DFT results

Compound & Symmetry & System & Theory & Result \\
\hline
CuGe$_{2}$P$_{3}$ & Cc & neutral P-site vacancy (site 1 of 3), 36-atom supercell & DFT (PBEsol) & theoretical gap between the highest occupied and lowest unoccupied levels 0.000 eV \\
ZrAu$_{2}$Ga (110) surface & Fm$\bar{3}$m & 4.6 Å thick film & DFT (PBEsol) & density of states within about 0.2 eV of the Fermi energy 0.788 states/eV per atom \\